First-principles data

Ga replacing Ti at the I2 fault, (0001) plane, in Ti in P63/mmc was studied in RPBE on r2SCAN geometries (remark: not checked against measurements), where its segregation energy (on the site nearest the fault plane, negative if bound) equals -0.236 eV. Within r2SCAN+rVV10 on rescaled rev-vdW-DF2 geometries, substitutional Ta at the Si site 0.4 Å below the Sc-terminated ScSi(010) surface (c < a < b setting) (remark: the same calculation in rev-vdW-DF2 missed its lab check on pure metals; reference state: run without spin, though it may be magnetic) is found to have a segregation energy (from the like site 5.4 Å deep, negative if this site is favored) of -0.25 eV.